DFT results

SbRhF6 (R-3) by r2SCAN meta-GGA -> calculated Eg^dir 2.062 eV